Computed values

We ran BEEF-vdW on rescaled rev-vdW-DF2 geometries on inward diffusion of H at the Al-terminated θ-CuAl2(001) surface (the most weakly bound atom of an adsorbed layer of 9.6 H atoms/nm² (7 per cell), with the others left on the surface, from its most stable site on the surface to that up to 2.15 Å deep) (remark: not checked against measurements; the saddle leads to a state with another adatom moved) and found that its overall energy barrier without zero-point correction is 0.74 eV.

When WSi2(s) growth from the gas-phase reactants WO2Cl2 + 5 SiH2Cl2 with SiCl2, 2 SiO and 10 HCl as gaseous by-products is calculated with r²SCAN+rVV10//rev-vdW-DF2 (remark: this method missed its lab check, putting depositions too far uphill), the ΔE_elec of reaction is 11.11 eV, the ΔG_rxn (200 °C, each gas at 1 bar) is 6.54 eV, the ΔG_rxn (300 °C, each gas at 1 bar) is 5.65 eV and the ΔG_rxn (400 °C, each gas at 1 bar) is 4.76 eV.